HISS predicts that ZrTa2 [P63/mmc] has a density of states N(E) averaged over approximately EF ± 0.4 eV of 1.413 states/eV per atom.